Computed values

rhombohedral AgSb₂Te₄ (R-3m, rhombohedral); rVV10; mean atomic volume: 31.3 Å³/atom
monoclinic Pb₆S₅Te (C2/m, monoclinic); r2SCAN; mean atomic volume: 28.0 Å³/atom
tetragonal Ga₂Sn₂Bi (I4/mmm, tetragonal); r2SCAN; mean atomic volume: 25.1 Å³/atom
tetragonal BeIn₂SiN₄ (I-42m, tetragonal); SevenNet-0 (machine-learned potential); mean atomic volume: 12.0 Å³/atom
monoclinic Cu₂CdGeS₃Se (Cm, monoclinic); r²SCAN+rVV10; mean atomic volume: 20.3 Å³/atom
monoclinic Ag₃La₂GaO₆ (C2/m, monoclinic); r2SCAN; mean atomic volume: 16.6 Å³/atom
rhombohedral La₂Ru₃Ni (R-3m, rhombohedral); PBEsol; mean atomic volume: 17.6 Å³/atom
triclinic TiNbTa₈Mo₂ (P-1, triclinic); PBEsol; mean atomic volume: 17.1 Å³/atom
orthorhombic Mg₃IrCu (Cmcm, orthorhombic); PBEsol; mean atomic volume: 16.1 Å³/atom
Ti6CuNi (P4/mmm); PBEsol; mean atomic volume: 15.0 Å³/atom
cubic ZrAg₂Sn (Fm-3m, cubic); MACE-MPA-0 (machine-learned potential); mean atomic volume: 20.0 Å³/atom
tetragonal Ag₂ZnAsSe₄ (I-4, tetragonal); PET-MAD-S 1.6 (machine-learned potential); mean atomic volume: 25.7 Å³/atom
Ti4TaNbP2 (Amm2); MACE-MPA-0 (machine-learned potential); mean atomic volume: 15.4 Å³/atom
tetragonal Nb₆VPt (I4/mmm, tetragonal); PBEsol; mean atomic volume: 16.6 Å³/atom
orthorhombic MnCr₃Ga₂ (Amm2, orthorhombic); MACE-MPA-0 (machine-learned potential); mean atomic volume: 12.9 Å³/atom
CrNi4 (I4/m); SevenNet-0 (machine-learned potential); mean atomic volume: 10.9 Å³/atom